DFT results

Compound	Case	Theory	Remark	Anharmonic wavenumber estimated from a Morse potential [cm⁻¹]
α-cristobalite SiO₂(101) slab bearing 4.9 single silanols (≡Si-OH) per square nanometer of surface	band of the O-H stretch of weakly hydrogen-bonded OH bonded to Si (one mode per cell) at the reacting site before the step O-SiH2I* + H2O → O-SiH2(OH)* + HI (earlier: SiH2I2 binds at O-H and loses I as HI), 1.6 nm² per periodic cell	r²SCAN+rVV10	such values missed their lab check in r2SCAN+rVV10; rough for a hydrogen-bonded group	3490
ZB ZnS(110) at a coverage of 1 H₂S per top-layer Zn (2/3 as H₂S*, 1/3 as SH* + H*)	band of the S-H stretch of weakly hydrogen-bonded SH bonded to three Zn (one mode per cell) at the reacting site before the step S-H* + HfCl4 → S-HfCl3* + HCl, 1.2 nm² per periodic cell	r²SCAN+rVV10	rough for a hydrogen-bonded group	2427
β-Si3N4(0001) with 6.0 NH2 and 6.0 NH per nm²	band of the symmetric N-H stretch of weakly hydrogen-bonded NH2 bonded to Si (one mode per cell) at the reacting site after the step N-H* + Ru(EtCp)(dmpd) → N-Ru(EtCp)* + Hdmpd (dmpd = 2,4-dimethylpentadienyl), 1.5 nm² cell	r²SCAN+rVV10	such values missed their lab check in r2SCAN+rVV10; the product may have lower forms; rough for a hydrogen-bonded group	3284
hydroxyl-terminated α-Al₂O₃(0001) (15.3 μ-OH/nm²)	band of the O-H stretch of hydrogen-bonded OH bonded to two Al and Zn (the higher in wavenumber of 2 such; one mode per cell) at the reacting site after the step O-SiMe3* + ZnEt2 → O-ZnEt* + SiMe3Et (earlier: SiMe3(NMe2) binds at O-H and loses NMe2 as HNMe2), 1.4 nm² per periodic cell	r²SCAN+rVV10	such values missed their lab check in r2SCAN+rVV10; the product may have lower forms; rough for a hydrogen-bonded group	3358